| Crystal | System | Functional | Electron affinity χ [eV] | measured |
|---|---|---|---|---|
| stishovite (O2Si) | (001) facet, 8.1 Å thick film | LDA | 4.50 | O2Si (amorphous): electron affinity 0.9 eV (300 K, approximate) |